{"formula": "Mg3Ru2", "sg": "P4132", "case": "99Ru Mössbauer spectrum", "xc": "r²SCAN", "isomer shift against Ru metal (Ru) [mm/s]": -0.04, "quadrupole coupling (Ru) [mm/s]": -0.55, "field gradient Vzz (Ru) [×10²¹ V/m²]": -7.07, "field gradient's asymmetry (Ru)": 0.00}
{"formula": "RuV₂", "sg": "C2/m", "case": "recoil-free γ-ray resonance absorption by ruthenium-99", "xc": "r²SCAN", "isomer shift against Ru metal (Ru) [mm/s]": 0.20, "quadrupole coupling (Ru) [mm/s]": 0.20, "field gradient Vzz (Ru) [×10²¹ V/m²]": 2.57, "field gradient's asymmetry (Ru)": 0.67}
{"formula": "Zn₂₀Ru₂U", "sg": "Fd3̄m", "case": "recoil-free γ-ray resonance absorption by ruthenium-99", "xc": "r²SCAN", "isomer shift against Ru metal (Ru) [mm/s]": -0.45, "quadrupole coupling (Ru) [mm/s]": -0.55, "field gradient Vzz (Ru) [×10²¹ V/m²]": -7.13}
{"formula": "PtRuTa₂", "sg": "P4/mmm", "case": "recoil-free γ-ray resonance absorption by ruthenium-99", "xc": "r²SCAN", "isomer shift against Ru metal (Ru) [mm/s]": -0.08, "quadrupole coupling (Ru) [mm/s]": 0.03, "field gradient Vzz (Ru) [×10²¹ V/m²]": 0.43, "field gradient's asymmetry (Ru)": 0.00}
{"formula": "EuRuB", "sg": "P4/nmm", "case": "99Ru Mössbauer spectrum", "xc": "r²SCAN+rVV10", "isomer shift against Ru metal (Ru) [mm/s]": -0.08, "quadrupole coupling (Ru) [mm/s]": 1.32, "field gradient Vzz (Ru) [×10²¹ V/m²]": 17.1, "field gradient's asymmetry (Ru)": 0.00}
{"formula": "RuSrF₆", "sg": "R3̄m", "case": "recoil-free γ-ray resonance absorption by ruthenium-99", "xc": "r²SCAN", "isomer shift against Ru metal (Ru) [mm/s]": -0.31, "quadrupole coupling (Ru) [mm/s]": 1.93, "field gradient Vzz (Ru) [×10²¹ V/m²]": 25.0, "field gradient's asymmetry (Ru)": 0.33}
{"formula": "VRuAgO₆", "sg": "C2/c", "case": "recoil-free γ-ray resonance absorption by ruthenium-99", "xc": "r²SCAN", "isomer shift against Ru metal (Ru) [mm/s]": 0.09, "quadrupole coupling (Ru) [mm/s]": 0.07, "field gradient Vzz (Ru) [×10²¹ V/m²]": 0.91, "field gradient's asymmetry (Ru)": 0.80}
{"formula": "Al₂Ru₂SrB", "sg": "P4/mmm", "case": "recoil-free γ-ray resonance absorption by ruthenium-99", "xc": "r²SCAN", "isomer shift against Ru metal (Ru) [mm/s]": -0.27, "quadrupole coupling (Ru) [mm/s]": 0.60, "field gradient Vzz (Ru) [×10²¹ V/m²]": 7.79, "field gradient's asymmetry (Ru)": 0.60}
{"formula": "RuTl₆F₁₂", "sg": "P1̄", "case": "recoil-free γ-ray resonance absorption by ruthenium-99", "xc": "r²SCAN", "isomer shift against Ru metal (Ru) [mm/s]": -0.33, "quadrupole coupling (Ru) [mm/s]": 1.36, "field gradient Vzz (Ru) [×10²¹ V/m²]": 17.6, "field gradient's asymmetry (Ru)": 0.38}
{"formula": "RuMg₃Sc₂", "sg": "P4/mmm", "case": "recoil-free γ-ray resonance absorption by ruthenium-99", "xc": "r²SCAN", "isomer shift against Ru metal (Ru) [mm/s]": 0.01, "quadrupole coupling (Ru) [mm/s]": 0.52, "field gradient Vzz (Ru) [×10²¹ V/m²]": 6.73, "field gradient's asymmetry (Ru)": 0.00}
{"formula": "Ru₂SrB₂", "sg": "I4/mmm", "case": "recoil-free γ-ray resonance absorption by ruthenium-99", "xc": "r²SCAN", "isomer shift against Ru metal (Ru) [mm/s]": -0.10, "quadrupole coupling (Ru) [mm/s]": 1.30, "field gradient Vzz (Ru) [×10²¹ V/m²]": 16.8, "field gradient's asymmetry (Ru)": 0.00}
{"formula": "Rh₂RuNiLa₈", "sg": "P2/m", "case": "recoil-free γ-ray resonance absorption by ruthenium-99", "xc": "r²SCAN", "isomer shift against Ru metal (Ru) [mm/s]": 0.42, "quadrupole coupling (Ru) [mm/s]": -0.38, "field gradient Vzz (Ru) [×10²¹ V/m²]": -4.89, "field gradient's asymmetry (Ru)": 0.94}
{"formula": "RuTiBaP₂", "sg": "I4̄m2", "case": "recoil-free γ-ray resonance absorption by ruthenium-99", "xc": "r²SCAN", "isomer shift against Ru metal (Ru) [mm/s]": -0.34, "quadrupole coupling (Ru) [mm/s]": 0.12, "field gradient Vzz (Ru) [×10²¹ V/m²]": 1.60, "field gradient's asymmetry (Ru)": 0.00}
{"formula": "RuNi₂La₄", "sg": "I4̄2d", "case": "recoil-free γ-ray resonance absorption by ruthenium-99", "xc": "r²SCAN", "isomer shift against Ru metal (Ru) [mm/s]": 0.25, "quadrupole coupling (Ru) [mm/s]": -1.01, "field gradient Vzz (Ru) [×10²¹ V/m²]": -13.0, "field gradient's asymmetry (Ru)": 0.00}
{"formula": "Ru₂Y", "sg": "Fd3̄m", "case": "recoil-free γ-ray resonance absorption by ruthenium-99", "xc": "r²SCAN", "isomer shift against Ru metal (Ru) [mm/s]": 0.15, "quadrupole coupling (Ru) [mm/s]": -0.15, "field gradient Vzz (Ru) [×10²¹ V/m²]": -1.99, "field gradient's asymmetry (Ru)": 0.00}
{"formula": "Al₃RuTi₂", "sg": "P6₃/mmc", "case": "recoil-free γ-ray resonance absorption by ruthenium-99", "xc": "r²SCAN", "isomer shift against Ru metal (Ru) [mm/s]": -0.12, "quadrupole coupling (Ru) [mm/s]": 0.15, "field gradient Vzz (Ru) [×10²¹ V/m²]": 2.00, "field gradient's asymmetry (Ru)": 0.00}